First-principles data

Ni7GeO12 (space group P1) / r2SCAN+U / formation energy: -1.1 eV/atom
Bi3S4 (space group R-3m) / r2SCAN+D4 / ρ_calc: 6.79 g/cm^3 / signed distance to the hull of all other phases (positive above): 115 meV atom⁻¹ / DOS at the Fermi level: 0.32 per eV per atom